ZrBrCl, selenium substitutional on chlorine in a sheet, 25% Se substitution | hybrid DFT (HSE06) (remark: doubtful) | IP 5.0 eV
orthorhombic calcium metaplumbate, (100)-oriented surface, slab thickness = 8.9 Å | DFT-PBEsol | IP 6.2 eV